At the r2SCAN on HSE06 geometries level, a F interstitial defect complexed with a Hf-for-In substitution (Fᵢ–Hf_In) in cubic In₂O₃ (charge +1, spin 1/2, on the In site with 6 O at a mean 2.19 Å, about C1 symmetry, nucleus: In with 6 O at 2.11 to 2.24 Å, 4.61 Å from the atom with the most spin) (remark: a lower, rearranged state exists) shows a quadrupole coupling eQVzz/h of ¹¹⁵In of 103 MHz and a net spin on the atom (in its Voronoi cell) of 0.001 electrons.